C20H16N4O16Yb2 in P-1, triclinic was studied in r2SCAN+rVV10, where its elastic tensor component C24 equals 6.5 GPa, its elastic tensor component C25 equals -2.4 GPa, its elastic tensor component C26 equals -3.9 GPa, its elastic tensor component C34 equals 7.8 GPa, its elastic tensor component C35 equals 4.2 GPa and its elastic tensor component C36 equals -1.5 GPa.
Within DFT (r2SCAN), YMgRhAu in F-43m, cubic is found to have a real part of the dielectric constant at a wavelength of 633 nm of -6.1 and an Im(ε) at 633 nm of 8.1.
Within DFT (r2SCAN), ScCoCu in Imma, orthorhombic is found to have a volume of 14.2 Å³/atom.
Within DFT (r2SCAN), Y4Ir2Zn in R-3m, rhombohedral is found to have a bulk modulus K of 94 GPa.
Within DFT (r2SCAN), Y3Mg4Ni4 in Immm, orthorhombic is found to have a perceptual lightness L* of 82, a color coordinate a* of 2, a b* coordinate in CIELAB colour space of -2 and a CIELAB chroma C* of 3.
Within DFT (r2SCAN), ZrZnIn in P63/mmc, hexagonal is found to have a λ at the reflectance dip of 480 nm and a reflectance at the dip of 42 %.
Rb3Pm3PaS8 in R-3m was studied in r2SCAN+rVV10, where its width of the fully spin-polarized energy window below the VBM equals 2.28 eV and its energy separation between the spin-up and spin-down conduction band minima equals 0.08 eV.
C19H14O4 in P-1, triclinic was studied in r2SCAN+rVV10 shifted to the HSE06 gap, where its refractive index at 589 nm for light polarized at 58° to b equals 1.61, its refractive index at 589 nm for light polarized at 34° to b equals 1.97 and its principal refractive index at 589 nm (axis inclined 41° to c) equals 1.99.
Zr2CoBi in P21/m, monoclinic was studied in DFT (r2SCAN) (remark: metallic, and in good metals electrons carry most of the heat), where its B/G equals 1.89, its longitudinal elastic wave velocity (vl) equals 4.46 km s⁻¹, its transverse speed of sound equals 2.49 km s⁻¹, its mean sound velocity vm equals 2.77 km s⁻¹, its Debye temperature equals 299 K and its minimum lattice thermal conductivity κ_min equals 0.69 W m-1 K-1.
Within DFT (r2SCAN), Ba3Sr2Ca4Mg3Si6O24 in P3, trigonal is found to have an elastic tensor component C15 of 4.5 GPa.
Within r2SCAN+rVV10, Cs3U2NpSe9 in P-3m1, trigonal is found to have a formation energy of -1.46 eV/atom.
Within r2SCAN+rVV10, Cs3Sm3PuS8 in R-3m, rhombohedral is found to have a volume of 31.5 Å³/atom.